AgLi$_{2}$PSe$_{4}$ (I$\bar{4}$2m) | DFT (PBEsol) | hole mass (harmonic mean over directions) 0.962 m_e | shear modulus (Hill average) 9.57 GPa | Young's modulus (Hill average) 26.38 GPa | elastic constant C11 50.68 GPa | elastic constant C12 37.23 GPa | elastic constant C13 30.38 GPa
CsClF$_{6}$ (R$\bar{3}$m) | DFT-LDA (remark: doubtful) | hole mass (harmonic mean over directions) 4.898 m_e